First-principles data

ordered Nb0.5Ta0.5SSe (P3m1) ((0001) biaxial strain, ε = +1.5%) was studied in PBE+D3(BJ), where its strain perpendicular to the (0001) plane equals -0.716 %. Within PBE+D3(BJ), BiSb3SeTe5 (R3m) (-1% biaxial strain in the (0001) plane) is found to have a strain perpendicular to the (0001) plane of 1.158 %. ordered Al0.5In0.5N (R3m) ((0001) biaxial strain, ε = -1%) was studied in PBEsol, where its strain perpendicular to the (0001) plane equals 0.516 %. Within PBE, Al3Ga4P7 (R3m) ((0001) biaxial strain, ε = +1%) is found to have a strain perpendicular to the (0001) plane of -0.442 %. Within PBE+D3(BJ), 4H-S2Sn (P63mc) ((0001) biaxial strain, ε = -1.6%) is found to have a strain perpendicular to the (0001) plane of 1.210 %. Within PBEsol, CoCuPt (P3m1) ((0001) biaxial strain, ε = -0.8%) is found to have a strain perpendicular to the (0001) plane of 0.622 %. 4H-CSi (P63mc) ((0001) biaxial strain, ε = -4.5%) was studied in PBEsol, where its strain perpendicular to the (0001) plane equals 1.044 %. CMoSZr (P-6m2) ((0001) biaxial strain, ε = +0.5%) was studied in PBEsol, where its strain perpendicular to the (0001) plane equals -0.410 %.